Q: What does a learned potential, harmonic, on a structure that the potential relaxed and DFT didn't give for Zr₂Zn (I4/mmm)?
A: The lowest Γ-point optical phonon frequency from a machine-learned potential (negative if imaginary) is 151 1/cm, the maximum phonon frequency at Γ from a machine-learned interatomic potential (no NAC) is 199 1/cm, the lowest vibrational wavenumber among modes that double the unit cell (machine-learned force field, negative when imaginary) is 34 1/cm, the frequency of the most unstable phonon mode with a machine-learned interatomic potential (negative, or 0 if all modes are stable) is 0 1/cm, the upper limit of the phonon spectrum predicted by an ML potential is 210 1/cm and the mean phonon frequency ⟨ω⟩ (MLIP) is 139 1/cm.

Task: estimate the r²SCAN result for NaTaO₂ (R3m).
Answer: ΔHf -2.41 eV atom⁻¹